With r²SCAN+U, we obtain for HoCdMnScO6 (P4/nmm, no. 129) an E_f of -2.63 eV atom⁻¹.
Calculations on intermetallic Co2Pd3Zn4 (I4/mmm, no. 139) with r²SCAN yield a mass density of 9.75 g/cc, an atomization energy per atom of 3.45 eV atom⁻¹ and a N(E_F) of 0.384 per eV per atom.
With r²SCAN, we obtain for Tl4TiO4 (P-1) a volume per atom of 20.6 Å3/atom.
With r²SCAN, we obtain for intermetallic Ta2Ru3 (P2/m, no. 10) a net magnetic moment μ of 0.00 μB per atom.
With r²SCAN+rVV10, we obtain for Nb4P3N (P63/mmc, no. 194) a volume per atom of 14.5 Å3/atom.
With r²SCAN, we obtain for the (201) CuGaAs2Se2 surface (Cm, no. 8) (remark: may be polar) a surface energy γ of 0.29 J m-2.
With r²SCAN+rVV10, we obtain for a (01-13) slab of copper zinc telluride Cu3ZnTe4 (P3m1, no. 156) a surface energy γ of 0.45 J m-2.
With r²SCAN+rVV10, we obtain for La4AsO2 (I4/mmm, no. 139) a mass density of 6.76 g/cc, a formation energy ΔE_cp relative to the most competing phases of 165 meV per atom, an atomization energy per atom of 5.82 eV atom⁻¹ and a N(E_F) of 0.50 per eV per atom.
Calculations on the gallium tin tantalum oxide GaSnTaO6 (P6322, no. 182) with r²SCAN+rVV10 yield a volume per atom of 11.0 Å3/atom.
Calculations on the gadolinium nickel oxide Gd2Ni2O5 (P4/mmm, no. 123) with r²SCAN+U yield a volume per atom of 11.5 Å3/atom.
Calculations on the magnesium tantalum niobium sulfide MgTaNb2S6 (P6322, no. 182) (ISPIN = 1) with r²SCAN+rVV10 yield a volume per atom of 18.6 Å3/atom.
Calculations on the iron aluminum germanide Fe7Al4Ge6 (Im-3m, no. 229) with r²SCAN yield a B_0 of 137 GPa.